Simulation summary

compound, symmetry, case, functional, result
η-Fe5Si3, -, "point defect Ti_Fe (15-fold site), substituted fraction x = 1/20", r2SCAN+rVV10, density of states within about 0.4 eV of the Fermi level 0.556 states/eV per atom; spin polarisation near the Fermi level -38.74 %; net spin moment of the cell 36.07 μB; largest spin moment on one atom 2.882 μB
Chevrel-phase YMo6S8, R-3, "point defect V_S^{0} (next to 4 Mo), supercell of 30 atoms", r2SCAN+SOC, density of states within about 0.4 eV of the Fermi level 0.360 states/eV per atom
MgLaCuGa, F-43m, -, HSEsol, density of states within about 0.4 eV of the Fermi level 0.359 states/eV per atom
cesium fluoride CsF2, I4/mmm, "point defect K_Cs, 20% K doping", DFT-r2SCAN, density of states within about 0.4 eV of the Fermi level 0.645 states/eV per atom